DFT results

amorphous oxide of In and Ga in the atomic ratio 1:2, O atom (bonded to 1 In and 2 Ga at 1.79 to 2.12 Å), defect-free, quenched sample 7 / LAK on r2SCAN geometries (remark: such values missed their lab check; a learned potential made the glass) / NQCC C_Q for ¹⁷O 4.58 MHz